crystal, space group, functional, minimum optical phonon frequency ω_min at the Γ point (imaginary modes negative) [cm⁻¹]
trigonal RhPt₂Ga₂, "P3̄m1, #164", DFT (r2SCAN), 95.38
triclinic Cd₃As₂O₈, "P1̄, #2", hybrid DFT (HSE06), -46.61